Simulation summary

r²SCAN predicts that wurtzite AlN ((0001) film at +3% biaxial strain, lowest unconstrained path found for polarization reversal in 48 formula units) (remark: not checked against measurements) has a switching barrier E_b of 78.8 meV per formula unit. r2SCAN+rVV10 predicts that the etch step (*Ge)SiH3 → *GeH + SiH2(g) (SiH2 leaving; once the site has reacted with 2 H2) on Si0.5Ge0.5(100)-2×1 with one H saturating the dangling bond of each dimer atom (at the Si that starts bonded to H at 1.48, H at 1.48, H at 1.49 and Ge at 2.39 Å, whose 1.48 Å bond breaks, whose 2.39 Å bond breaks, 1.22 nm² cell) (remark: its k-points omit Γ, so the gap may be too wide; may include the relief of strain in an etched pit; one random arrangement of the alloy) has a highest occupied orbital energy ε_HOMO of the slab relative to E_vac (post-step, any volatile product removed) of -5.09 eV and a vacuum-aligned lowest unoccupied level of the product slab, free of gaseous products of -3.28 eV. transition-state theory on r2SCAN+rVV10 gives the reaction Hf(NMe2)4 → C8H23HfN4* + H* (by C-H scission; Hf(NMe2)4 = tetrakis(dimethylamido)hafnium) at a full inhibitor layer of 1,3-diisopropylimidazol-2-ylidene (bound by IiPr → C9H15N2* + ½ H2; 1.3 per nm²), less one molecule per cell, on bare W(110) surface (1.48 nm² cell, gas at 10 Pa) (remark: not checked against measurements; an unconfirmed saddle; with estimated vibrations) an Arrhenius activation energy at 250 °C, relative to the adsorbed state of 0.35 eV, a log10 of the forward prefactor in s⁻¹ at 250 °C, with the adsorbed state as the initial state of 13.1, a log10 of the first-order rate constant for reaction of the adsorbed species, in s⁻¹, at 250 °C of 9.8, a lg(k_rev/s⁻¹), T = 250 °C of 0.5 and a log10 of the reaction probability per impingement at T = 250 °C of 0.0. PBEsol gives Si on Al's site in a stack of amorphous Al2O3 between Mo(110) electrodes with 6.2 more O per nm² (2.9 Å from the electrode's outer plane at interface 1, at a site bonded to 5 O, 8.9×10¹³ per cm²) (remark: one site in one model; includes another atom's leaving its site; includes a wider rearrangement of the stack; only its sign was checked against measurements) an electron barrier shift (positive for an increase in effective work function) of -0.25 eV. PBEsol on HSE06 geometries gives v(Zn) in wurtzite ZnO (charge -1, spin 1/2, about Cs symmetry, nucleus: Zn with 4 O at 1.96 to 1.98 Å, 4.82 Å from the atom with the most spin, mean of 2 alike) (remark: the sign means little, as η is near 1) a ⁶⁷Zn quadrupolar coupling constant C_Q of 1.82 MHz. LAK + Boltzmann transport with a constant mean free path predicts that Hf3Ir5B2 [P4/mbm, #127] (r2SCAN structure) (remark: the same calculation in r2SCAN missed its lab check; a component's sign depends on the scattering that is assumed; so anisotropic that a polycrystal's value can lie far from the mean; numerically unsure, as it hardly conducts in one direction) has a low-field Hall coefficient R_0 for H ∥ a at T = 295 K of 0.274 ×10⁻¹⁰ m³/C, a R_H (ordinary, B → 0, B ∥ c, T = 295 K, negative if electron-like) of -153 ×10⁻¹⁰ m³/C and an ordinary Hall coefficient R_0 in the weak-field limit at 295 K, averaged over directions (negative for electron-like carriers) of -50.7 ×10⁻¹⁰ m³/C. r²SCAN predicts that the Σ11 (113)[1-10] symmetric tilt grain boundary in rock-salt HfN (remark: not checked against measurements) has a GB energy of 1.54 J/m² and an interface excess volume per area of 0.87 Å. scalar-relativistic r2SCAN predicts that the tellurium–iodine neutral-atom pair in isolation (lowest electronic state found, the interaction energy over the bare nuclei's repulsion) (remark: not checked against measurements) has a screening function χ at an internuclear separation of 0.8 Å of 0.0159, a screening function χ at an internuclear separation of 0.9 Å of 0.0115, a screening function χ at an internuclear separation of 1 Å of 0.00820, a screening function χ at an internuclear separation of 1.1 Å of 0.00593, a screening function χ at an internuclear separation of 1.2 Å of 0.00435 and a screening function χ at an internuclear separation of 1.3 Å of 0.00323. r2SCAN ΔSCF on r2SCAN+rVV10 geometries predicts that a surface Zr atom (bonded to 6 O, and to S of the adsorbate; 1.7 Å below the adsorbate-free surface's top heavy atom; one of 2 alike) beside the adsorbed product of the step OH* + EtSH → SEt* + H2O on hydroxylated monoclinic ZrO2(-111) surface (4.5 bridging OH/nm²) (coverage 0.75 per nm²) (remark: its lab check passed, but had no case like this; the product may have lower forms; less sure for a transition metal in a compound) has a Zr 3d5/2 chemical shift referenced to the substrate's own Zr 3d5/2 line of -0.11 eV, a Zr 3d5/2 XPS shift due to initial-state effects, measured from the substrate's own peak of -0.01 eV and a screening component of the substrate-referenced zirconium 3d5/2 binding-energy shift of -0.10 eV. PBEsol ΔSCF on HSE06 geometries gives an O atom (bonded to 2 Si at 1.62 to 1.63 Å with an angle of 145°; 5.5 Å into the amorphous SiO2 from the interface) in a stack of SiO2 on Si0.75Ge0.25(110) biaxially strained to the Si lattice constant (remark: atoms' shifts narrowly missed their lab check; one small model of the interface) an O 1s binding energy shift relative to the average inside the amorphous SiO2 of 0.14 eV, an initial-state (IS) term of the O 1s core-level shift (CLS) with the mean line inside the amorphous SiO2 taken as zero of 0.16 eV and a final-state (relaxation) component of the O 1s chemical shift referenced to the mean peak position inside the amorphous SiO2 of -0.02 eV. scalar-relativistic ωB97M-V predicts that an isolated pair of neutral P and Sn atoms (lowest electronic state found, relative to the separate atoms) (remark: not checked against measurements) has a pair potential V(r) at r = 1.2 Å of 50.93 eV, a pair potential V(r) at r = 1.3 Å of 33.59 eV, a pair potential V(r) at r = 1.4 Å of 21.61 eV, a pair potential V(r) at r = 1.5 Å of 13.23 eV, a pair potential V(r) at r = 1.6 Å of 7.415 eV and a pair potential V(r) at r = 1.8 Å of 0.829 eV. HSE06 on r2SCAN geometries gives a Ga atom (bonded to 4 O; 3.10 Å from the defect) at interstitial H (charge -1; as a hydroxyl; nearest metals Zn at 2.4 Å, In at 2.5 Å, Zn at 2.5 Å, Zn at 2.9 Å and Ga at 3.1 Å) in low-density non-crystalline InGaZnO4 (mass density 4.75 g/cm³) (remark: such values missed their lab check; a learned potential made the glass; metals trap two of the electrons, and in HSE06 such forms are almost never as stable as charge +1) a ⁷¹Ga QCC (C_Q) of -23.5 MHz. optB88-vdW//r2SCAN+rVV10 predicts that an inhibitor layer of trimethoxy(phenyl)silane (bound by SiPh(OMe)3 + H* → SiC8H11O2* + CH4O) on a-SiO2 (4.1 OH/nm²) (1.45 nm² cell) (remark: r2SCAN+rVV10 missed its lab check on layers' densities and losses; one patch of a glass that a learned potential made; the slab has a lower form; this layer may not form) has a maximum coverage before sites run out or added molecules gain over 0.5 eV less than the first of 2.1 molecules per nm². r2SCAN+rVV10 gives a free-standing (0001) film of 6 cation layers cut from α (corundum, R-3c) Ga2O3 (indexed on a 5.0 × 5.0 × 13.4 Å cell, with 1 H2O taken up on each face per 22 Å² cell) (remark: not checked against measurements; sensitive to the arrangement of H; the k-mesh can miss a band edge) a mean IE of the two faces of 7.75 eV, an E_vac − E_CBM averaged over both faces of 4.18 eV and a computed band-gap energy (counting any surface states) of 3.56 eV. scalar-relativistic r2SCAN gives an isolated pair of neutral Ge and Pd atoms (lowest electronic state found, classical scattering by the repulsive part of the potential, Pd striking Ge at rest, by laboratory energy) (remark: not checked against measurements) an elastic stopping cross section at 247 eV of 516 eV Å², an elastic stopping cross section at 740 eV of 1010 eV Å², an elastic stopping cross section at 2465 eV of 1820 eV Å² and an elastic stopping cross section at 7396 eV of 2920 eV Å². optB88-vdW//rev-vdW-DF2 gives CH3CH2C(O)CHCCC(a) → CH3CHC(O)CHCCC(a) + H(a) on the Ir(211) facet (remark: the same calculation in rev-vdW-DF2 missed its lab check) a forward activation barrier from the adsorbed reactant of 0.82 eV.